## monoclinic HfO2 [P21/c, no. 14], Ir interstitial, charge +2, spin 1/2, about Ci symmetry, nucleus: O with 3 Hf at 2.04 to 2.12 Å, 4.99 Å from the atom with the most spin, mean of 2 alike
HSE06 hybrid DFT results
oxygen-17 hyperfine interaction tensor eigenvalue closest to zero: -0.51 MHz
¹⁷O principal hyperfine coupling constant (middle by magnitude): -0.53 MHz
largest-magnitude principal value of the ¹⁷O hyperfine tensor: -2.57 MHz
core correction A_1c to the ¹⁷O Fermi-contact hyperfine coupling: 0.45 MHz

## monoclinic ZrO2 [P21/c, no. 14], defect pair of a C dopant on an O site and a Ca dopant on a Zr site, charge -1, spin 1/2, on the O site with 3 Zr at a mean 2.09 Å, about C1 symmetry, nucleus: O with 4 Zr at 2.12 to 2.27 Å, 2.7 Å from the atom with the most spin
HSE06 hybrid DFT results
oxygen-17 hyperfine interaction tensor eigenvalue closest to zero: -4.28 MHz
¹⁷O principal hyperfine coupling constant (middle by magnitude): -4.46 MHz
largest-magnitude principal value of the ¹⁷O hyperfine tensor: -10.4 MHz
core correction A_1c to the ¹⁷O Fermi-contact hyperfine coupling: 1.35 MHz

## alpha-Al2O3, defect pair of a Mg dopant on an Al site and a N dopant on an O site, charge +3, spin 1/2, about C1 symmetry, nucleus: O with 3 Al at 1.83 to 1.90 Å and 1 Mg at 1.89 Å, 2.68 Å from the atom with the most spin
HSE06 hybrid DFT results
oxygen-17 hyperfine interaction tensor eigenvalue closest to zero: -0.26 MHz
¹⁷O principal hyperfine coupling constant (middle by magnitude): -0.41 MHz
largest-magnitude principal value of the ¹⁷O hyperfine tensor: -6.32 MHz
core correction A_1c to the ¹⁷O Fermi-contact hyperfine coupling: 1.33 MHz